First-principles data

According to r2SCAN, Cs₃PO₄ (Pnma, No. 62) has a nearest neighbours (P–O) of 1.55 Å and a nearest neighbours (Cs–O) of 2.94 Å.

At the r2SCAN+rVV10 level, Na2PuCl5 (Cmcm) shows an energy above hull of 84 meV/atom, a cohesive energy of 3.81 eV/atom, a density of 3.20 g/cm³ and a formation energy with spin-orbit coupling of -2.230 eV/atom.